First-principles data

r2SCAN+rVV10 run on unsupported w-ZnO(0001) film (P6_3mc, 6 cation layers), 2×2 surface unit cell (36 Å²) with 1 each of NH2⁻ and H⁺ adsorbed on the positive and negative sides, respectively (remark: not checked against measurements) finished: ratio of mid-film to bulk polar displacement along the bulk polar direction = 76 %, magnitude of the lateral cation–anion polar displacement at the film's mid-thickness = 0.003 Å, polar cation shift u_⊥ w.r.t. anions (film center, toward the + face) = 0.472 Å
r2SCAN+rVV10 run on polar o-phase (Pca21) Hf0.5Zr0.5O2 (101) film with 8 layers of metal ions and vacuum on both sides, peroxide-forming O adatoms at a coverage of 3 per 37 Å² on each side, polar axis along [001], Hf and Zr on alternating planes (remark: not checked against measurements) finished: ratio of mid-film to bulk polar displacement along the bulk polar direction = 59 %, magnitude of the lateral cation–anion polar displacement at the film's mid-thickness = 0.162 Å, polar cation shift u_⊥ w.r.t. anions (film center, toward the + face) = 0.077 Å